ZrGeSi4O12 [C222] | PBEsol | volume 15.8 Å³ per atom
wurtzite CdTe [P63mc], (10-10) surface, 15.8 Å film | PBEsol | surface energy 0.24 J/m²